compound	symmetry	theory	formation energy per atom [eV atom⁻¹]
NaLi₂Ac₃Sb₃H₃	R3, No. 146	DFT-r2SCAN	-0.99